DFT results

We ran r²SCAN on Ti$_{8}$C$_{5}$ in R$\bar{3}$m and found that its volume is 12.4 Å³/atom. When SrZnO$_{2}$ in Pnma is calculated with the study of doping limits (r²SCAN, against HSE06's band edges), the p-type doping limit above the valence-band top is 0.32 eV and the n-type doping limit below the conduction-band bottom is 0.14 eV. When ZrGaSi in Cmcm (treated as non-magnetic) is calculated with r²SCAN, the energy of formation is -0.62 eV/atom. When MgAl2S4 in Fd-3m is calculated with PBEsol, the net moment is 0.00 μB/atom. When Pb$_{2}$CdO$_{2}$I$_{2}$ in C2/m is calculated with DD-r²SCANH with spin-orbit coupling, the excess of the least direct gap over the band gap by DD-r2SCANH is 0.17 eV. We ran r²SCAN on ThSF2 in P21/m and found that its density is 6.95 g/cm³, its energy above competing phases is 71 meV/atom and its cohesive energy is 6.26 eV/atom. When LiNiSn2 in Fm-3m is calculated with r²SCAN+rVV10, the energy of formation is -0.11 eV/atom. When CaLaSi$_{2}$ in Amm2 is calculated with r²SCAN, the energy of formation is -0.70 eV/atom. We ran r²SCAN on MgSc$_{2}$S$_{4}$ thiospinel and found that its density is 2.66 g/cm³, its energy above competing phases is -14 meV/atom and its cohesive energy is 5.15 eV/atom. We ran PBE on ThNi in Pnma and found that its calculated band gap is 0.00 eV. When NdPaN$_{2}$Se in Pnnm is calculated with r²SCAN, the bulk modulus is 121 GPa. We ran r²SCAN on BaBe$_{3}$O$_{4}$ in R3 and found that its density is 4.33 g/cm³ and its cohesive energy is 5.96 eV/atom. We ran r²SCAN on the (110) surface of Pr4MgNi in F-43m (no spin) and found that its surface energy is 0.96 J/m2. We ran r²SCAN+rVV10 on PbLaO$_{2}$Br in Cmcm and found that its density is 7.29 g/cm³, its energy above competing phases is 12 meV/atom and its cohesive energy is 5.40 eV/atom. We ran r²SCAN+rVV10 on La4InTe3 in Pm-3m and found that its energy of formation is -1.56 eV/atom. We ran G0W0 from r²SCAN on Sr2SF2 in P-3m1 and found that its least direct gap by G0W0 from r2SCAN is 5.72 eV and its excess of the least direct gap over the band gap by G0W0 from r2SCAN is 0.02 eV.